{"formula": "2H-stacked WS2 (P63/mmc) in which vanadium substitutes for 3.12% of the tungsten atoms (impurity density 5.7×10²⁰ cm⁻³)", "case": "bulk layered structure, periodically repeated neutral impurities, r2SCAN+rVV10 lattice of the pure host, spin-orbit coupling not included", "xc": "TASK on r²SCAN+rVV10 geometries", "remark": "not checked against measurements", "free-hole count per dopant": 1}
{"formula": "H-covered diamond(110)", "case": "neutral S atom on C's site, 1.07 nm² cell", "xc": "rev-vdW-DF2//r²SCAN+rVV10", "remark": "r2SCAN+rVV10 missed its lab check; a carrier lies partly on the slab's underside; its electronic state is in doubt; the dopant has lost some of that site's bonds; the reference's carrier lies at the surface, so it depends on that one's depth", "segregation energy from the fifth to the second atomic layer (negative if favorable) [eV]": -2.07}
{"formula": "protolytic elimination of HF from WOCl3F + HCl to form WOCl4 in the gas phase", "xc": "transition-state theory with Eckart tunneling on PBE0-D3(BJ)//ωB97X-D3(BJ)", "remark": "the same calculation in ωB97M-V missed its lab check on rates", "log10 of the high-pressure-limit rate constant (cm³ molecule⁻¹ s⁻¹) at 100 °C": -19.9, "log10 of the high-pressure-limit rate constant (cm³ molecule⁻¹ s⁻¹) at 200 °C": -18.6, "log10 of the high-pressure-limit rate constant (cm³ molecule⁻¹ s⁻¹) at 300 °C": -17.7, "log10 of the high-pressure-limit rate constant (cm³ molecule⁻¹ s⁻¹) at 400 °C": -17.1}
{"formula": "GaN(0001) with three Cl for every four top Ga atoms", "case": "one impact of a neutral 25 eV Ar atom, incidence along the normal, b = 1.78 Å to Cl at height 1.8 Å above the top and b = 1.85 Å to Cl at height 1.8 Å above the top, aimed 0.1 Å from the highest Ga atom, slab at 0 K, depths referenced to the host's highest atom, positive below, negative above", "xc": "r²SCAN molecular dynamics", "remark": "one trajectory, not a mean", "projectile depth at 1.2 fs [Å]": -5.02, "projectile depth at 7.1 fs [Å]": -4.37, "projectile depth at 13 fs [Å]": -3.72, "projectile depth at 19.2 fs [Å]": -3.08, "projectile depth at 26.1 fs [Å]": -2.44, "projectile depth at 34.1 fs [Å]": -1.83}
{"formula": "clean Cu2O(111)", "case": "C atom (in C2H6Ga; bonded to 3 H and Ga; one of 2 alike) of reacted GaMe3 (split into C2H6Ga (on O) and CH3O (with O from the slab, with no bond to the surface)), at a coverage of 0.81/nm²", "xc": "r²SCAN on r²SCAN+rVV10 geometries", "remark": "another termination may be more stable; the surface is metastable, as it has a lower form; includes a rearrangement of the slab; other products may be lower", "Bader charge on C in the ground state [e]": -0.44, "Bader charge of C with the core hole (hole charge included) [e]": -1.21, "gain in QTAIM electron population of the adsorbate due to the core hole (exaggerates the charge transfer)": 0.13}
{"formula": "theta-aluminium oxide", "case": "pair made of an aluminum vacancy defect and a nitrogen dopant on an oxygen site, charge 0, spin 1, on the Al site with 4 O at a mean 1.77 Å and the O site with 3 Al at a mean 1.83 Å, about Cs symmetry, nucleus: N with 1 O at 1.27 Å and 1 Al at 2.30 Å, part of the defect and with the most spin", "xc": "r²SCAN on HSE06 geometries", "¹⁴N quadrupole coupling constant e²qQ/h [MHz]": 2.45, "spin density integrated over the atom's Voronoi cell [electrons]": 1.382}
{"formula": "interstitial O in amorphous Ga-Zn-O with an Ga/Zn atomic ratio of 2/1", "case": "mean over 3 sites with 2 Ga + 1 Zn around the defect's anion, Fermi level at the conduction band minimum, against ½O2", "xc": "HSE06", "remark": "a learned potential made the glass; not checked against measurements, and a related check on crystals missed", "defect formation energy E^f[X^q] for q = -2 [eV]": -2.24}
{"formula": "a-InGaZnO4 (cooling rate 3 K/ps)", "case": "O atom (bonded to 1 In and 3 Zn; to 1 In and 4 Zn without the defect; 2.75 Å from the defect) at an O vacancy holding one H (charge -1; as H on metal; the missing O was bonded to 2 In and 1 Zn; nearest metals In at 1.8 Å, In at 1.9 Å, Zn at 2.2 Å, Ga at 3.3 Å and Zn at 3.5 Å)", "xc": "r2SCAN", "remark": "such values missed their lab check; a learned potential made the glass; it may ionize in a larger cell; metals trap two of the electrons, and in HSE06 such forms are almost never as stable as charge +1", "C_Q(¹⁷O) [MHz]": 2.09, "ηQ": 0.81}
{"formula": "thermal ALD cycle Ru(Me-amd)2(CO)2 / purge / H2O / purge for Ru on Ru(0001)", "case": "doses: 10 Pa for 2 s then 100 Pa for 10 s, with 5 s purges, Me-amd: N,N'-dimethylacetamidinate", "xc": "a mean-field microkinetic model on r²SCAN+rVV10//rev-vdW-DF2 (worse than guessing on published processes)", "remark": "this model missed its lab check; the precursor already loosens a ligand as it lands; the model has no sink for the precursor's carbon, so any that stays limits growth; no growth of Ru, with solid C favoured; that may be false, as this functional puts deposition too far uphill", "net number of Ru atoms deposited per unit area per cycle at 200 °C [atoms/nm²]": 0.026}
{"formula": "alpha-quartz silicon dioxide", "sg": "P3221", "case": "pair made of an interstitial lithium atom and a gallium dopant on a silicon site, charge -1, spin 1/2, about C1 symmetry, nucleus: Li with 4 O at 1.80 to 2.05 Å and 1 Si at 2.63 Å, part of the defect, 2.74 Å from the atom with the most spin", "xc": "HSE06", "remark": "this charge is never the stable one", "⁷Li A-tensor eigenvalue with the smallest absolute value [MHz]": 0.40, "intermediate-magnitude principal value of the ⁷Li hyperfine tensor [MHz]": 1.21, "⁷Li A-tensor eigenvalue with the largest absolute value [MHz]": 3.49}
{"formula": "Ir(CH2CHCH2)2* + O* → Ir(CH2CHCH2)(CH2CCH2)* + OH* on Ir(111)", "xc": "RPBE//rev-vdW-DF2", "activation barrier with respect to the separately adsorbed reactants [eV]": 1.25}
{"formula": "surface step SiH3CH3(ads) → CH3(ads) + SiH3(ads) on RuSi(110) (CsCl type, Ru/Si termination) with 14.4 preadsorbed Si per nm²", "case": "lateral cell area: 0.97 nm²", "xc": "optB88-vdW//rev-vdW-DF2", "remark": "the same calculation in rev-vdW-DF2 missed its lab check on clean surfaces' barriers; the surface itself rearranges; the layer rearranges into a higher form than its reference, and a lower one may exist", "reverse barrier referenced to the products adsorbed separately [eV]": 2.62}
{"formula": "reaction TiCp2(NH)* + H* → TiCp(NH)* + CpH* on N/Ti-terminated TiN(100)", "xc": "harmonic transition-state theory on RPBE//rev-vdW-DF2", "remark": "only an estimate, as no saddle converged", "log10 of the forward rate coefficient in s⁻¹ per surface site at 200 °C, for unit coverages of the reactants": 10.5, "log10 of the forward rate coefficient in s⁻¹ per surface site at 300 °C, for unit coverages of the reactants": 11.1, "log10 of the forward rate coefficient in s⁻¹ per surface site at 400 °C, for unit coverages of the reactants": 11.5, "log10 kb (s⁻¹ per site, unit coverages) at 300 °C": 10.8}
{"formula": "wurtzite aluminium nitride", "sg": "P63mc", "case": "pair made of a gallium dopant on an aluminum site and a calcium dopant on an aluminum site, charge 0, spin 1/2, about C1 symmetry, nucleus: N with 4 Al at 1.86 to 1.91 Å, 2.79 Å from the atom with the most spin", "xc": "PBEsol on HSE06 geometries", "isotropic part of the nitrogen-14 hyperfine tensor [MHz]": 1.84, "¹⁴N anisotropic hyperfine constant b (A∥ = a + 2b) [MHz]": 3.33, "¹⁴N quadrupole coupling constant e²qQ/h [MHz]": 0.09, "spin density integrated over the atom's Voronoi cell [electrons]": 0.062}
{"formula": "zinc-blende gallium(III) arsenide", "sg": "F-43m", "case": "pair made of an interstitial hydrogen atom and a silicon dopant on a gallium site, ground-state configuration in each charge state", "xc": "HSE06", "remark": "the pair may not be bound", "lowest of the three principal elastic dipole components, charge +2, Fermi level pinned to the VBM (positive = lattice dilation) [eV]": 3.8, "intermediate principal value of the elastic dipole tensor (positive = expansive) for charge state +2, Fermi level at the VBM [eV]": 4.0, "largest principal value of the elastic dipole tensor in charge state +2 with the Fermi level at the VBM (positive for lattice expansion) [eV]": 8.1}
{"formula": "a-Ga-Zn-O (cation ratio Ga:Zn = 1:5)", "case": "O atom (bonded to 1 Ga and 2 Zn; 2.99 Å from the defect) at interstitial H (charge -1; as a hydroxyl; nearest metals Ga at 2.3 Å, Zn at 2.6 Å, Zn at 2.7 Å, Ga at 2.7 Å and Ga at 3.4 Å)", "xc": "LAK on r²SCAN geometries", "remark": "such values missed their lab check; a learned potential made the glass; metals trap two of the electrons, and in HSE06 such forms are almost never as stable as charge +1", "C_Q(¹⁷O) [MHz]": 4.62}